Computed values

In4N2PAs (Pm), +6.75% shear strain between [010] and [001]; PET-OMAD-S (machine-learned potential); energy relative to the unstrained cell 8.959 meV/atom; shear stress 1.978 GPa
ordered Hf1.5Ti0.5Pd (P4mm), -1.6% biaxial strain in the (001) plane; MACE-MPA-0 (machine-learned potential); energy relative to the unstrained cell 3.418 meV/atom; mean in-plane stress, positive in tension -1.821 GPa
PtS2 (R-3m), -3.6% biaxial strain in the (0001) plane, other dimensions held; MACE-MPA-0+D3(BJ) (machine-learned potential); energy relative to the unstrained cell 45.45 meV/atom; mean in-plane stress, positive in tension -12.07 GPa
BaCu3O4 (Cmmm), +2% biaxial strain in the (010) plane; PET-OMat-S (machine-learned potential); energy relative to the unstrained cell 5.197 meV/atom; mean in-plane stress, positive in tension 2.654 GPa
chalcopyrite MgSiAs2, +3% biaxial strain in the (001) plane; r2SCAN+D3(BJ); energy relative to the unstrained cell 8.792 meV/atom; mean in-plane stress, positive in tension 2.000 GPa
LaCu2InO4 (P-3m1), +3% biaxial strain in the (0001) plane; OFR2; energy relative to the unstrained cell 12.10 meV/atom; mean in-plane stress, positive in tension 4.327 GPa
WC-type NbN (P-6m2), -3% uniaxial strain along [11-20]; HSEsol; energy relative to the unstrained cell 18.87 meV/atom; uniaxial stress, positive in tension -19.90 GPa
TiP2O6F2 (P-3m1), +1.5% biaxial strain in the (0001) plane; optB88-vdW (remark: doubtful: it relaxed to a cell whose proportions differ from the given one's by over 8%); energy relative to the unstrained cell 4.021 meV/atom; mean in-plane stress, positive in tension 3.569 GPa
laitakarite (Bi4Se3), -3% uniaxial strain along [1-100]; r2SCAN+D3(BJ)-ATM; energy relative to the unstrained cell 3.791 meV/atom; uniaxial stress, positive in tension -1.196 GPa
AuAg3 (I4/mmm), -3% biaxial strain in the (001) plane, other dimensions held; EAM (force field); energy relative to the unstrained cell 27.07 meV/atom; mean in-plane stress, positive in tension -9.487 GPa
CaSiTeO6 (P-6c2), +3% uniaxial strain along [0001]; r²SCAN; energy relative to the unstrained cell 4.978 meV/atom; uniaxial stress, positive in tension 4.394 GPa
Zn5S2Se2Te (R3m), +1.5% biaxial strain in the (10-10) plane; r²SCAN; energy relative to the unstrained cell 3.768 meV/atom; mean in-plane stress, positive in tension 1.759 GPa